Simulation summary

Formula	Space group	System	Functional	Remark	Result
beta-Si3N4 (0001) (clean surface)	-	Cl atom (bonded to Si, and to Si of the surface; Cl-Si 2.18 Å, Cl-surface Si 2.19 Å; one of 2 alike) of intact adsorbed Si2Cl6, adsorbate coverage of 0.67 per nm²	r2SCAN on r2SCAN+rVV10 geometries	the surface is metastable, as it has a lower form; partly dissociated, with a bond stretched by over 18%; at best metastable, as a reacted form is lower	Bader charge on Cl in the ground state -0.76 e; Bader charge of Cl with the core hole (hole charge included) -0.09 e; adsorbate's uptake of Bader electrons in response to core ionisation (overstates the charge transfer) 0.23
wurtzite ZnO alloyed with Li and Sc at 16.7% and 16.7% of the cation sites, respectively	-	relaxed lattice parameters and positions (zero stress), one Zn32Li8Sc8O48 SQS, no configurational averaging	r2SCAN+rVV10	-	mean bond length around Li 1.958 Å
substitutional Be on the Ru site in amorphous Ru80P20	-	avg. over sites	PBEsol on r2SCAN geometries	the same calculation in r2SCAN missed its lab check; a learned potential made the glass; some hops end in hardly any well; sites were chosen for an easy hop of the host's atom	activation energy of the vacancy hop relative to that of Ru itself (difference in barriers minus vacancy binding) -0.57 eV
α-quartz silica	-	C atom occupying a Si lattice site complexed with a Ge atom occupying a Si lattice site, total magnetic moment 1 μB for q = +1 and 0 μB for q = 0	r²SCAN	-	generalized coordinate change ΔQ, charge states +1/0 5.94 amu^½ Å; largest atomic displacement between the +1 and 0 charge states 0.74 Å
α-alumina	R-3c	Si atom occupying an Al lattice site complexed with a Zr atom occupying an Al lattice site, charge +1, spin 1/2, about C1 symmetry, nucleus: Si with 6 O at 1.69 to 1.91 Å, part of the defect, 3.31 Å from the atom with the most spin	DD-PBE0 on HSE06 geometries	this charge is never the stable one	spin-up minus spin-down electron count in the atom's Voronoi cell 0.010 electrons
hydroxylated bixbyite Y2O3(111), with 3.1 bridging OH per nm²	-	reaction O-H* + Ti(NMe2)4 → O-Ti(NMe2)3* + HNMe2 (first ligand exchange), 1.94 nm² cell	r2SCAN+rVV10	not checked against measurements	net reaction energy including product desorption, from separated reactants to separated products -1.79 eV; reaction energy to the adsorbed product state, referenced to the separated reactants, before desorption -2.43 eV; desorption energy of the gas-phase product 0.65 eV
β-gallium oxide	-	Fe atom occupying a Ga lattice site complexed with a Li atom occupying a Ga lattice site, charge -1, spin 2, on the Ga site with 4 O at a mean 1.84 Å and the Ga site with 6 O at a mean 2.00 Å, about C1 symmetry, nucleus: O with 3 Ga at 1.88 to 2.09 Å and 1 Fe at 2.01 Å, 2.01 Å from the atom with the most spin	HSE06	-	principal component of A(¹⁷O) with the smallest absolute value -6.89 MHz; principal component of A(¹⁷O) with the second-largest magnitude -8.23 MHz; oxygen-17 hyperfine interaction tensor eigenvalue farthest from zero -13.6 MHz; core contribution to the ¹⁷O Fermi contact term 1.31 MHz
β-ZrF4(100) bearing one additional ZrF4 unit	-	ligand transfer F* + Sn(acac)2 → acac* + SnF(acac), which hands acac to the added Zr atom (originally bonded to 6 F), cell area 1.54 nm²	rev-vdW-DF2//r2SCAN+rVV10	not checked against measurements; the product has a lower form	reaction energy ΔE = E(separated products) − E(separated reactants) -0.15 eV
fluorinated bixbyite In2O3(111), with 3.4 bridging F per nm²	-	surface In atom (bonded to 5 O, and to Cl of the adsorbate; 1.3 Å below the adsorbate-free surface's top heavy atom) beside reacted SiMe3Cl (split into C3H9FSi (with F from the slab, with no bond to the surface) and Cl (on In)), coverage 0.56 per nm²	PBEsol ΔSCF on r2SCAN+rVV10 geometries	its lab check passed, but had no case like this; its calibration, in a metal, may not carry over; other products may be lower	In 3d5/2 BE (vs. E_vac of the adsorbate-free surface, one-point calibration to experiment) 449.97 eV
interstitial H near the SiO2/GaN interfaces on both polar faces	-	z = 1.8 Å into the a-SiO2 from interface 1, GaN Ga face (0001) against amorphous SiO2, coordination 1 O (q = +1) and 1 Si (q = -1)	r²SCAN	one site in one model; a metastable level in HSE06; includes a wider rearrangement of the stack; the H stays a proton, with its electrons on the stack's own atoms; the same calculation in HSE06 missed its lab check	0/-1 CTL relative to the GaN VBM 1.07 eV
Al2 As1 Sb1	P-4m2	Ta atom occupying an Al lattice site, ordered alloy, chemical potentials referenced to the elemental phases	r2SCAN+rVV10 with HSE06 band edges	not checked against measurements	defect formation energy E^f for a mid-gap Fermi level 2.77 eV; stable charge state q at midgap EF 1 e
niobium nitride	P-6m2	Zn interstitial defect	PBEsol on r2SCAN geometries	not checked against measurements	Zn defect formation energy (reference: elemental bulk Zn) 8.28 eV
wurtzite gallium nitride	-	Al atom occupying a Ga lattice site complexed with a Ca atom occupying a Ga lattice site, charge +1, spin 1, about C1 symmetry, nucleus: Al with 4 N at 1.85 to 1.91 Å, part of the defect, 4.0 Å from the atom with the most spin	DD-PBE0 on HSE06 geometries	the isotropic part lacks core polarization	a_iso(²⁷Al) -1.44 MHz; ²⁷Al anisotropic hyperfine constant b (A∥ = a + 2b) 0.20 MHz
diamond-cubic Ge	Fd-3m	Os on Ge's site, in its lowest form at each charge	HSE06	-	defect relaxation volume for q = 0 -3.7 Å³; slope of the defect formation energy versus biaxial strain in the (001) plane (tensile positive) for charge state 0 22 meV/%; ∂E_form/∂ε for [110] uniaxial loading with free lateral relaxation, tensile strain positive, charge 0 11 meV/%
CCCHCHO(a) → CHCHCC(a) + O(a) on the Rh(100) facet	-	-	optB88-vdW//rev-vdW-DF2	the same calculation in rev-vdW-DF2 missed its lab check	transition-state energy relative to the adsorbed reactant 1.17 eV
gaseous Ru(OMe)	-	name: methoxoruthenium	binary-encounter-Bethe (BEB) theory on Hartree-Fock orbitals with an ωB97M-V threshold	not checked against measurements	total ionization cross section at an incident electron energy of 8 eV 0.0768 Å²; total ionization cross section at an incident electron energy of 10 eV 0.553 Å²; total ionization cross section at an incident electron energy of 12 eV 1.32 Å²
CH3O adsorbed on Ir(111) precovered with 1.9 (EtCp) per nm²	-	1.61 nm² cell	RPBE//rev-vdW-DF2	the same calculation in rev-vdW-DF2 missed its lab check on clean surfaces; the clean surface's cell may differ in width	change in adsorbate binding energy from the clean surface (positive = weakened, negative = strengthened) 0.24 eV
reaction Al(dmap)(CH3)2* → Al(dmap)(CH3)* + CH3* on Al/Cu-terminated η2-CuAl(001) (axes b < c < a)	-	dmap: 1-dimethylamino-2-propoxide	optB88-vdW//rev-vdW-DF2	the same calculation in rev-vdW-DF2 missed its lab check	transition-state energy relative to the adsorbed reactant 0.37 eV; transition-state energy referenced to the vapour-phase reactant -1.62 eV
cadmium telluride	F-43m	under (110)[001] shear, all other stress components relaxed	RPBE	the same calculation in r2SCAN missed its lab check	τ_ideal (true shear stress, first peak) 4.62 GPa
interfacial diffusion of C at the Cu(111)/W(110) coincidence interface	-	10:8 surface unit cells, twist angle 5.3°, in-plane strain in W of -0.3% and -2.3%	r²SCAN	this method missed its lab check; an idealized interface	activation energy for diffusion along [-101] (including any defect formation energy) 1.33 eV; activation energy for diffusion along [1-21] (including any defect formation energy) 1.26 eV; change in diffusion activation energy from bulk to boundary (direction of lowest activation energy) 0.10 eV; activation enthalpy of s·δ·Dgb relative to volume diffusion, lowest-energy direction -1.81 eV
unsupported (001) nanosheet comprising 6 cationic layers of orthorhombic Pca21-ZrO2	-	polar axis: c, cell: 1x2 (53 Å²), adsorbates per cell: 2 each of OH⁻ (positive face) and H⁺ (negative face), dopants per cell: 1 Ca on Zr sites (middle layers), O vacancies per cell: 1	r2SCAN+rVV10	not checked against measurements; includes a rearrangement of a face	doping energy per Ca atom, rock-salt CaO source and m-ZrO2 sink 0.026 eV per Ca
the reaction Ti(N(CH3)2)Cl2* → TiCl2* + N(CH3)2* on Si-terminated C49-TiSi2(021) (axes a < c < b)	-	-	harmonic transition-state theory on r2SCAN+rVV10//rev-vdW-DF2	the same calculation in rev-vdW-DF2 missed its lab check on barriers	log10 of the forward rate coefficient in s⁻¹ at 200 °C 10.1; log10 of the forward rate coefficient in s⁻¹ at 300 °C 10.5; log10 of the forward rate coefficient in s⁻¹ at 400 °C 10.8; log10 of the reverse rate coefficient in s⁻¹ per surface site at 300 °C, for unit coverages of the reacting species 7.2
antipolar orthorhombic (Pbca) ZrO2 with Ba on 6.25% of the cation sites and compensating vacancies on 3.12% of the O sites	-	clamped to the polar phase's (111) plane at 0% biaxial strain, in its own lowest orientation, one quasi-random Zr30Ba2O62 cell	r2SCAN+rVV10	not checked against measurements	shortest pseudocubic lattice parameter 5.033 Å; length of the middle pseudocubic axis 5.155 Å; pseudocubic long-axis length 5.314 Å
the reactant complex of the gas-phase ligand exchange WH(O)F3 + AlH3 → WH2(O)F2 + AlH2F	-	singlet	ωB97X-D3(BJ)	-	ΔS(298 K, 1 bar) relative to separated reactants -156.7 J/(mol K); W–Al bond length (additional bond between the reactants) 2.83 Å; Mayer bond order of the extra tungsten–aluminum bond connecting the two reactant fragments 0.23; O–Al bond length (additional bond between the reactants) 1.82 Å; Mayer bond order of the extra oxygen–aluminum bond connecting the two reactant fragments 0.72; overall charge on the first reactant's atoms by Hirshfeld (stockholder) partitioning -0.05 e
bare Co(0001)	-	surface Co atom (bonded to 9 Co, and to Cl of the adsorbate; 0.1 Å above the adsorbate-free surface's top heavy atom; one of 6 alike) beside intact adsorbed TiCl4, coverage 1.19 per nm²	PBEsol ΔSCF on r2SCAN+rVV10 geometries	its lab check passed, but had no case like this; its calibration, in a metal, may not carry over; about the mean of a spin-split line	Co 2p3/2 binding energy (referenced to the Fermi level, calibrated to one measured line) 778.11 eV
amorphous HfO2 with 6.7 F per nm²	-	etch step *HfF4 + HCl(g) → *HfF4-Cl + H (on 1 O), where Cl is shared with Hf (HCl splitting its H-Cl bond), at a site where one Hf atom starts bonded to O at 1.96, O at 2.03, O at 2.03, F at 2.16, F at 2.18, F at 2.25, F at 2.43 Å, 1.19 nm² cell	HSE06-D3(BJ)//r2SCAN+rVV10	not checked against measurements; a barrierless path may exist; a higher saddle may lie on the way; one patch of a glass that a learned potential made; one site of one small amorphous model; other bonds change too; the product isn't quite the equation's; the saddle covers only a later part of the step; the saddle covers only part of the step; the saddle may be that of another motion; the surface is metastable, as it has a lower form	reverse reaction barrier 0.58 eV
amorphous ternary oxide containing gallium and zinc in a mole ratio of 1 to 2	-	O atom (bonded to 1 Ga and 2 Zn; 2.86 Å from the defect) at an O vacancy (charge 0; the missing O was bonded to 1 Ga and 3 Zn; nearest metals Ga at 1.4 Å, Zn at 1.6 Å, Zn at 2.2 Å, Zn at 2.3 Å and Zn at 3.2 Å)	r²SCAN	not checked against measurements; a learned potential made the glass; with the core hole its sign may differ	O 1s BE shift (initial state only) vs. mean O BE of the defect-free film -1.19 eV; initial-state O 1s core-level binding energy shift relative to the same atom in the defect-free structure -0.26 eV
4H-silicon carbide	-	S atom occupying a C lattice site complexed with an O interstitial defect, 4H polytype, charge +1, spin 1/2, on the quasi-cubic site of C, about C1 symmetry, nucleus: O with 3 Si at 1.67 to 1.78 Å, part of the defect, 2.1 Å from the atom with the most spin	PBEsol on HSE06 geometries	this charge is never the stable one	isotropic hyperfine parameter a for ¹⁷O -73.5 MHz; anisotropic ¹⁷O hyperfine coupling constant b (A∥ = a + 2b) -19.6 MHz; eQV_zz/h at the ¹⁷O nucleus 4.41 MHz; spin-up minus spin-down electron count in the atom's Voronoi cell 0.118 electrons
molybdenum monocarbide	P-6m2	Ge atom occupying a C lattice site, rich limits from the elemental reference phases or the onset of spontaneous vacancy formation, neglecting secondary compound phases	PBEsol on r2SCAN geometries	not checked against measurements	dissolution energy of Ge from bulk Ge (Mo-rich) 3.32 eV; dissolution energy of Ge from bulk Ge (C-rich) 3.77 eV
La2Si2O7 (amorphous)	-	reaction La-O + NH3 → La-NH2 + H-O of one molecule with one La-O bond, for cleavage of one 2.16 Å bond chosen for its low transition- and final-state energies, with attack on La bound to 6 O and the leaving O bridging 3 La at 127° and 138° to the cleaved bond	r2SCAN+rVV10	barely checked against measurements; a learned potential made the glass; probably about 0.2 eV too low, to judge by coupled cluster on molecules; the search is unsure in glasses with a metal; the attacked bond doesn't fully break	transition-state energy relative to the gas-phase molecule and pristine glass -0.10 eV; activation energy relative to the molecule's lowest-energy state next to the bond 1.05 eV
polar orthorhombic (Pca21) Hf0.5Zr0.5O2 with Zn on 6.25% of the cation sites and W on 6.25% of the cation sites	-	stress-free, one quasi-random Hf14Zr14Zn2W2O64 cell, lowest unconstrained path found for polarization reversal in 32 formula units	r²SCAN	not checked against measurements	polarization reversal barrier 25.8 meV per formula unit
amorphous indium gallium zinc oxide with an atomic ratio of In:Ga:Zn = 5:1:3	-	O atom (bonded to 3 In and 1 Ga; to 2 In and 1 Ga without the defect; 3.52 Å from the defect) at interstitial H (charge -1; as a hydroxyl; nearest metals Zn at 2.6 Å, Zn at 2.6 Å, In at 2.6 Å, In at 2.6 Å and Ga at 2.7 Å)	LAK on r2SCAN geometries	such values missed their lab check; a learned potential made the glass; metals trap two of the electrons, and in HSE06 such forms are almost never as stable as charge +1; includes a lasting rearrangement of the glass; the sign means little, as η is near 1	nuclear quadrupole coupling constant C_Q of ¹⁷O -2.79 MHz